free-standing h-BN monolayer with an Ni adatom by HSE06 (remark: the spin is unsure; such sites, shapes and spins missed their lab check) -> total magnetic moment (spin only) in charge state 0 2 μB
aqueous cleavage of the Si-N bond of SiCl(OH)2-NHSiH3 (a cluster model of nitride with leftover Cl) by F⁻ with NH4⁺, associative mechanism, 3 additional explicit waters, preformed etchant complex at 1 mol/L by PBE0-D3(BJ)/SMD//B3LYP-D4 (remark: this method missed its lab check; ωB97M-V's Si-N barriers are far below those from measured etch rates) -> largest free energy barrier at 25 °C measured from the reactants or any preceding minimum 55.7 kJ mol⁻¹, log₁₀(k_TST/s⁻¹) per bond (25 °C, [preassociated etchant] = 1 M) 3.0
Al₇BN₈ (Cm, no. 8), interstitial Ta, chemically ordered alloy by G₀W₀@r2SCAN + r2SCAN relaxation energies (remark: a lower state may be missing; spin-orbit coupling matters here, and is left out; less sure for a partly filled d or f shell; the host's gap may be too narrow; not converged with the cell's size; not checked against measurements) -> E(0/-1) - E_VBM 3.37 eV
hydroxylated wz-ZnO(0001) (5.6 μ-OH nm⁻²), surface Zn atom (bonded to 4 O; 1.2 Å below the adsorbate-free surface's top heavy atom; one of 4 alike) beside reacted Si2Cl6 (split into Cl5Si2 (on O) and Cl (on Zn)), at a coverage of 0.92/nm² by PBEsol ΔSCF on r2SCAN+rVV10 geometries (remark: its lab check passed, but had no case like this; the slab has an unscreened polarization field; the slab's own field lowers the top's lines by roughly 0.2 eV against the substrate's; its calibration, in a metal, may not carry over; other products may be lower) -> Zn 2p3/2 core ionization energy (relative to the vacuum level of the surface with no adsorbate, calibrated using one experimental peak) 1024.41 eV
aminated monoclinic HfO2(001), with 3.8 bridging NH2 and 3.8 bridging OH per nm², C atom (in C5HF6O2; bonded to 3 F and C; one of 2 alike) of reacted hexafluoroacetylacetone (enol) (split into C5HF6O2 (on Hf) and H (on O)), coverage 0.95 per nm² by r2SCAN ΔSCF on r2SCAN+rVV10 geometries (remark: its lab check passed, but had no case like this; the surface is metastable, as it has a lower form; other products may be lower; less sure, as electrons probably drifted into a level that the hole pulls down) -> C 1s core ionization energy (relative to the vacuum level of the surface with no adsorbate, calibrated using one experimental peak) 296.79 eV
initially bare Si(100), with buckled dimers (p(2×2)), after adding 13.5 F per nm², one impact of a neutral 5 eV F atom, incident along the normal, aimed at a point 0.1 Å from the highest Si atom, on a line that passes 1.30 Å from F 0.8 Å above the top and 1.50 Å from F 0.6 Å above the top, slab at 0 K by PBEsol on r2SCAN geometries (remark: not checked against measurements; one trajectory, not a mean) -> post-impact energy change, relaxed slab holding the F plus departed species at rest, referenced to the pristine slab plus free projectile -3.96 eV
near-interface oxygen vacancy in a-La₂O₃/a-SiO₂, 1.2 Å into the amorphous SiO2 from interface 1, total charge 0, reaction: Si-Si + H2O → Si-OH + H-Si by HISS (remark: one path at one site in one model; a route with other bond changes is lower; not checked against measurements) -> ΔE_TS vs. neutral site + H₂O(g) 1.70 eV
gas-phase dissociative ionization e⁻ + VEt3(OH) → VEt3 + OH⁺ + 2 e⁻ by ωB97M-V//ωB97X-D3(BJ) (remark: not checked against measurements) -> thermodynamic threshold (T = 0 K) 17.23 eV
indium gallium oxide (amorphous, 1 In per 1 Ga), O atom (bonded to 2 In and 1 Ga; 2.28 Å from the defect) at an O vacancy (charge +2; the missing O was bonded to 4 In; nearest metals In at 2.1 Å, In at 2.2 Å, In at 2.2 Å, In at 2.2 Å and Ga at 3.4 Å) by HSE06 on r2SCAN geometries (remark: such values missed their lab check; a learned potential made the glass) -> ¹⁷O quadrupole coupling constant (C_Q) 6.81 MHz
nitrogen vacancy (V_N) in the vicinity of the Al₂SiO₅/GaN(0001) interface, depth 0.8 Å in the GaN, N-polar (000-1) face against Al₂SiO₅, interface 2 by HSE06 (remark: one site in one model; a metastable level; includes a wider rearrangement of the stack; this method missed its lab check) -> ε(+3/+2) − E_VBM, GaN 0.80 eV, ε(+2/+1) − E_VBM, GaN 0.70 eV
vapor-phase conversion of RhH(CO)₃ into RhHCl₂(CO)₃ via Cl₂ oxidative addition by transition-state theory with Eckart tunneling on CCSD(T)//ωB97X-D3(BJ) (remark: the same calculation in ωB97M-V missed its lab check on rates; spin-contaminated; may be far slower at low pressure; its basis overbinds saddles with such heavy atoms, so the barrier is probably too low) -> common logarithm of the high-pressure limiting rate coefficient in cm³ molecule⁻¹ s⁻¹ at 100 °C -23.5, common logarithm of the high-pressure limiting rate coefficient in cm³ molecule⁻¹ s⁻¹ at 200 °C -21.7, common logarithm of the high-pressure limiting rate coefficient in cm³ molecule⁻¹ s⁻¹ at 300 °C -20.4, common logarithm of the high-pressure limiting rate coefficient in cm³ molecule⁻¹ s⁻¹ at 400 °C -19.4
second transition state in the aqueous cleavage of the Si-C bond of Si(OH)F2-CH2SiH3 (a cluster model of SiC or SiCO) by two HF, 3 further explicit waters, etchant at 1 mol/L, its parts already together, associative path; at this point: Si-F forms and H transfer by ωB97M-V/SMD//B3LYP-D4 -> Wiberg bond order (WBO) of the silicon–carbon bond to the leaving group 0.71, net atomic charge of the silicon centre from intrinsic atomic orbitals 1.90 e, q_IAO(leaving C) -1.13 e, Wiberg bond order (WBO) of the forming silicon–fluorine bond 0.25
substrate-free Hf₀.₅Zr₀.₅O₂ film 8 cation layers thick, cut parallel to the (112) plane of the tetragonal P42/nmc crystal, indices in the a, b, c = 3.6, 3.6, 5.2 Å setting, Hf/Zr alternating plane by plane, after adsorption of 2 H₂O per side per 37 Å² cell by LDA on r2SCAN+rVV10 geometries (remark: the same calculation in r2SCAN+rVV10 missed its lab check; it may have no barrier to the lower form; only metastable) -> specific surface energy (mean of both faces, relative to the crystal and free H2O at 0 K) 0.12 J/m²
trinickel silicide (Ni₃Si) (Pm-3m, no. 221), Pt diffusing interstitially by optB86b-vdW on r2SCAN geometries (remark: not checked against measurements) -> 3D migration barrier 1.37 eV, formation energy of the highest transition state for Pt migration, referenced to bulk Pt 4.68 eV
Cl migration along the Σ5 (310)[001] symmetric tilt grain boundary in fcc Cu by r²SCAN (remark: this method missed its lab check) -> E_seg relative to the most stable bulk Cu site (negative = bound) -1.31 eV
Ru₂Al₃ (I4/mmm, no. 139), Ta diffusion by exchange with a vacancy, on the Al sublattice, in a pair with one Al vacancy by r²SCAN -> net atomic charge of Ta from Bader analysis, lowest-energy state 1.35 e, magnetic moment of Ta in the lowest-energy state 0 μB, relaxation volume Ω_rel of the lowest-energy state -1.5 Å³, closest Ta-Ru contact in the lowest-energy structure 2.61 Å, closest Ta-Al contact in the lowest-energy structure 2.91 Å